crystalline SiH<sub>4</sub>, molecular crystal, space group P212121, 4 formula units per primitive cell, hypothetical packing copied from the Ge analogue
functional: PBE0-D4//rev-vdW-DF2
remark: the same calculation in rev-vdW-DF2 missed its lab check on differences between like compounds; the crystal has an imaginary mode
static sublimation energy without vibrational contributions: 21.1 kJ/mol
solid-to-gas enthalpy change at 298 K: 16.3 kJ/mol
D4 London dispersion contribution to the sublimation energy (no vibrations): 21.8 kJ/mol

sublimation 1/2 Ga2(NHtBu)2H4(s) → GaC4H12N(g), molecular crystal, space group Pccn, 4 formula units per primitive cell
functional: rev-vdW-DF2
remark: this method missed its lab check on differences between like compounds; this functional's sublimation energies depend on the pseudopotentials
static sublimation energy without vibrational contributions: 138.1 kJ/mol
enthalpy of sublimation at 298 K, estimated as the static sublimation energy minus 2RT: 133.2 kJ/mol

solid V(thd)2O, molecular crystal, space group P21, 2 formula units per primitive cell, an ordered model of a disordered crystal
functional: r²SCAN+rVV10//rev-vdW-DF2
remark: the same calculation in rev-vdW-DF2 missed its lab check on differences between like compounds
static sublimation energy without vibrational contributions: 153.9 kJ/mol
enthalpy of sublimation at 298 K, estimated as the static sublimation energy minus 2RT: 149.0 kJ/mol

solid In(C9H11F6N2O)(Me)2 (C9H11F6N2O has SMILES CN(C)CCN=C(C=C([O-])C(F)(F)F)C(F)(F)F), molecular crystal, space group P21/c, 4 formula units per primitive cell, an ordered model of a disordered crystal
functional: rev-vdW-DF2
remark: this method missed its lab check on differences between like compounds; this functional's sublimation energies depend on the pseudopotentials
static sublimation energy without vibrational contributions: 110.2 kJ/mol
solid-to-gas enthalpy change at 298 K: 104.4 kJ/mol
intermolecular cohesive energy (molecules fixed in their crystal conformation): 117.6 kJ/mol
energy change upon gas-phase geometry optimization of a molecule extracted from the crystal: -7.4 kJ/mol